amorphous In-Ga-Zn oxide (In:Ga:Zn = 2:3:1), O atom (bonded to 2 Ga and 1 Zn at 1.83 to 2.09 Å), defect-free, quenched sample 7 | r²SCAN (remark: such values missed their lab check; a learned potential made the glass) | ¹⁷O quadrupole coupling C_Q (eQV_zz/h): 5.14 MHz | η_Q: 0.87
diamond-cubic Ge (Fd-3m), N on Ge's site next to interstitial O, at the measured lattice, charge 0, spin 1/2, about C1 symmetry, nucleus: Ge with 4 Ge at 2.45 Å, 4.03 Å from the atom with the most spin, the higher in isotropic coupling's size of 2 such | DD-PBE0 on HSE06 geometries | site spin magnetisation (Voronoi-cell integration): 0.035 electrons
hydroxyl-terminated β-Ga2O3(010), 5.8 terminal OH and 5.8 bridging OH per nm², reaction O-InCl2* + H2O → O-InCl(OH)* + HCl (co-reactant's ligand exchange; following O-H* + InCl3 → O-InCl2* + HCl; the grafted In is bonded to one O and two OH of the surface), cell cross-section 1.37 nm² parallel to the surface | r2SCAN+rVV10 | In-O internuclear distance across the new bond in the optimized product structure: 2.12 Å
CH2CH* dissociation to C2H2* + H* over Si-terminated HfSi(210) (lattice constants b < c < a) | rev-vdW-DF2 (remark: not checked against measurements) | Δ_rE for separately adsorbed species: 0.24 eV
gas-phase protolysis Rh(hfac)(CO)2 + (CH3)2NNH2 → Rh(CH3N(CH3)NH)(CO)2 + Hhfac, Hhfac: hexafluoroacetylacetone (enol), hfac: hexafluoroacetylacetonate | ωB97X-D3(BJ) | newly formed Rh–N bond distance in product 1: 2.02 Å | BO_Mayer(Rh–N) of the new bond in product 1: 1.08 | net atomic charge of Rh in the first product by Hirshfeld partitioning: 0.14 e | newly formed H–O bond distance in product 2: 0.99 Å | BO_Mayer(H–O) of the new bond in product 2: 0.88
zinc-blende GaAs (F-43m), Mn migration by the interstitial mechanism, path: the lowest for long-range travel, charge +1 | HSE06 (remark: a rival form or path lies close; the same calculation in r2SCAN missed its lab check) | lowest principal value of the elastic dipole difference, saddle point minus orientation-averaged ground state (positive = expansive): -2.1 eV | middle principal value of the elastic dipole difference between the transition state and the orientational average of the ground state, positive for expansion: 1.6 eV | maximum eigenvalue of the elastic dipole difference P_saddle − ⟨P_gs⟩, with ⟨ ⟩ the average over orientations (positive = expansive): 3.4 eV
bare α-quartz SiO2(0001) surface, dangling bonds closed by siloxane bridges, band of the rock of CH3 bonded to Si (mixed with the antisymmetric Si-C stretch of CH3 bonded to Si; the 2nd highest in wavenumber of 3 such; 2 modes per cell) at the reacting site after the step SiMe3(NMe2) → SiMe3* + NMe2*, cell covering 1.4 square nanometres | rev-vdW-DF2 (remark: not checked against measurements; the product may have lower forms) | infrared intensity per cell for polarization perpendicular to the surface: 2.7 km/mol
hydroxylated monoclinic ZrO2(001), with 7.5 bridging OH per nm², band of the antisymmetric Zr-O stretch of OH bonded to two Zr (2 modes per cell) at the reacting site after the step O-H* + MoO2Cl2 → O-MoO2Cl* + HCl, 1.1 nm² cell | r2SCAN+rVV10 (remark: such values missed their lab check in r2SCAN+rVV10; the product may have lower forms; less sure, as it couples to atoms that were held) | intensity-weighted mean harmonic frequency: 519 cm-1 | harmonic band position after H → D exchange: 504 cm-1
AlSb (F-43m), C on Sb's site, charge -1 | PBEsol (partly with r2SCAN force constants) + T-matrix (remark: not checked against measurements; the defect's scattering is probably a little low; a charged defect's resonance can depend on the cell's size) | lowest-lying phonon scattering resonance frequency, phase-shift derived, sharp or broad: 2.8 THz
reaction MoO2(acac)2* → MoO2(acac)* + acac* on Mo(321) precovered with 5.4 Al per nm², 1.67 nm² cell, acac: acetylacetonate | harmonic transition-state theory on optB88-vdW//rev-vdW-DF2 (remark: the same calculation in rev-vdW-DF2 missed its lab check on clean surfaces' barriers; the barrier may be too high, as the path starts above the reactants' lowest state; may be too fast, as any rise to the separated fragments isn't counted) | log10(k_f/s⁻¹) at 200 °C: 4.8 | log10(k_f/s⁻¹) at 300 °C: 6.6 | log10(k_f/s⁻¹) at 400 °C: 7.8 | base-10 logarithm of the reactive sticking coefficient at 300 °C: 0.0
gas-phase dissociation AlH(NMe2)⁺ → AlH + NMe2⁺ (rearranged) | ωB97M-V//ωB97X-D3(BJ) (remark: not checked against measurements) | dissociation energy at 0 K: 1.54 eV
monoclinic HfO2, nitrogen-for-oxygen substitution next to an oxygen-site vacancy, first O site 3-coordinate by Hf, mean 2.08 Å, second O site 3-coordinate by Hf, mean 2.08 Å, spin-only moments 0 μB (charge +3) and 1 μB (charge +2), charge +3 in a higher-lying local minimum | HISS (remark: a lower electronic state was found; one charge is never the lowest (negative U); such values missed their lab check) | vertical optical emission energy, conduction band to defect, charge +3 before capture: 0.87 eV